First-principles data

1. sodium bismuth tin oxide (NaBiSn2O6) in R3, rhombohedral: PBEsol C13 73.59 GPa, C33 177.2 GPa, C44 65.97 GPa, νH 0.282, longitudinal sound speed in the polycrystalline material 5.398 km s⁻¹, transverse sound velocity vt of the polycrystalline aggregate 2.972 km s⁻¹
2. Ba3S2Se in P-3m1, trigonal: LDA C13 36.99 GPa, C33 71.54 GPa, C44 37.62 GPa, νH 0.270, longitudinal sound speed in the polycrystalline material 4.179 km s⁻¹, transverse sound velocity vt of the polycrystalline aggregate 2.345 km s⁻¹
3. barium hafnium selenide (Ba2HfSe4) in I4/mmm, tetragonal: PBEsol C13 27.53 GPa, C33 103.0 GPa, C44 17.47 GPa, νH 0.294, longitudinal sound speed in the polycrystalline material 3.826 km s⁻¹, transverse sound velocity vt of the polycrystalline aggregate 2.067 km s⁻¹
4. intermetallic Mn3FeRh2 in P4/mmm, tetragonal: PBEsol C13 175.1 GPa, C33 301.4 GPa, C44 143.9 GPa, maximum local spin moment 3.349 μ_B, νH 0.293, longitudinal sound speed in the polycrystalline material 6.093 km s⁻¹
5. intermetallic SrMgAl2 in R3m, rhombohedral: PBEsol C13 22.64 GPa, C33 34.74 GPa, C44 23.94 GPa, polarization-averaged intraband plasma energy 4.335 eV, in-plane Drude plasma frequency 4.390 eV, ρ × λ (directional average) 14.15 10⁻¹⁶ Ω m²
6. intermetallic ZrAu2Ga in I4/mmm, tetragonal: PBEsol C13 135.2 GPa, C33 168.7 GPa, C44 35.55 GPa, polarization-averaged intraband plasma energy 5.200 eV, in-plane Drude plasma frequency 4.846 eV, Drude ħω_p (c-axis component) 5.846 eV
7. Ba2AgAsO6 in I4/m: PBEsol C13 87.26 GPa, C33 120.7 GPa, C44 20.43 GPa, νH 0.351, longitudinal sound speed in the polycrystalline material 4.893 km s⁻¹, transverse sound velocity vt of the polycrystalline aggregate 2.343 km s⁻¹
8. yttrium indium gallium nitride (YIn2GaN4) in P3m1, trigonal: PBEsol C13 94.32 GPa, C33 228.3 GPa, C44 27.73 GPa, νH 0.356, longitudinal sound speed in the polycrystalline material 5.592 km s⁻¹, transverse sound velocity vt of the polycrystalline aggregate 2.643 km s⁻¹
9. strontium platinum hydride (Sr2PtH4) in I4/mmm, tetragonal: PBEsol C13 26.95 GPa, C33 89.14 GPa, C44 21.94 GPa, νH 0.263, longitudinal sound speed in the polycrystalline material 3.635 km s⁻¹, transverse sound velocity vt of the polycrystalline aggregate 2.061 km s⁻¹
10. potassium sodium mercury arsenide (K2Na2HgAs2) in R-3m, rhombohedral: PBEsol+SOC C13 10.53 GPa, C33 44.77 GPa, C44 2.10 GPa, νH 0.362, longitudinal sound speed in the polycrystalline material 2.735 km s⁻¹, transverse sound velocity vt of the polycrystalline aggregate 1.274 km s⁻¹
11. V2MoAu in P4/mmm: PBEsol C13 162.5 GPa, C33 295.1 GPa, C44 72.02 GPa, νH 0.350, longitudinal sound speed in the polycrystalline material 5.242 km s⁻¹, transverse sound velocity vt of the polycrystalline aggregate 2.520 km s⁻¹
12. thallium magnesium gallium chloride (TlMgGaCl6) in P312, trigonal: HSE06 C13 12.21 GPa, C33 22.01 GPa, C44 6.58 GPa, νH 0.313, longitudinal sound speed in the polycrystalline material 3.102 km s⁻¹, transverse sound velocity vt of the polycrystalline aggregate 1.617 km s⁻¹